DFT results

1. FeZn<sub>2</sub> (I4/mmm, #139), (110) facet, 9.1-Å-thick slab: PBEsol+DMFT largest long-lived d-shell local moment in the paramagnetic state 2.215 μ_B, max. d-shell μ<sub>inst</sub> 2.486 μ_B